DFT results

Sn2WS2 [P-6m2] by r2SCAN, from the Fermi surface -> mean plasma energy ħω_p 6.69 eV
HgCdZn [Fmmm, orthorhombic] by r2SCAN+rVV10, from the Fermi surface -> mean plasma energy ħω_p 7.67 eV
TiTaC2 [R-3m, rhombohedral] by r2SCAN, from the Fermi surface -> mean plasma energy ħω_p 6.28 eV
HfTa3C4 [Pm-3m, cubic] by r2SCAN, from the Fermi surface -> mean plasma energy ħω_p 7.35 eV
Er7Ga2Si6 [Immm, orthorhombic] by r2SCAN+rVV10, from the Fermi surface -> mean plasma energy ħω_p 3.18 eV
PdAuAl2 [Fm-3m, cubic] by r2SCAN, from the Fermi surface -> mean plasma energy ħω_p 7.75 eV
CdIn5O8 [F-43m, cubic] by r2SCAN+rVV10, from the Fermi surface -> mean plasma energy ħω_p 2.93 eV
Lu2Y [P6/mmm, hexagonal] by r2SCAN, from the Fermi surface -> mean plasma energy ħω_p 1.83 eV
TiNbS3 [R-3, rhombohedral] by r2SCAN, from the Fermi surface -> mean plasma energy ħω_p 2.06 eV
HfW3 [Immm, orthorhombic] by r2SCAN, from the Fermi surface -> mean plasma energy ħω_p 5.71 eV
MgCu4As2 [R-3m] by r2SCAN, from the Fermi surface -> mean plasma energy ħω_p 3.78 eV
LiNiH3 [Pm-3m] by r2SCAN, from the Fermi surface -> mean plasma energy ħω_p 6.30 eV